- amorphous LaAlO3, P on Al's site, mean over sites: DFT-HSE06 (remark: this method missed its lab check; a learned potential made the glass) vertical CTL (0 → +1) vs. VBM 0.21 eV, vertical charge transition level below the CBM, charge 0 to +1 5.05 eV, vertical CTL (-1 → 0) vs. VBM 2.46 eV, vertical charge transition level below the CBM, charge -1 to 0 2.82 eV
- glassy O60In40, europium substituting for indium, site-averaged: DFT-HSE06 (remark: this method missed its lab check; a learned potential made the glass; only 3 of 6 sites gave a value) vertical CTL (+1 → 0) vs. VBM 2.05 eV, vertical charge transition level below the CBM, charge +1 to 0 0.08 eV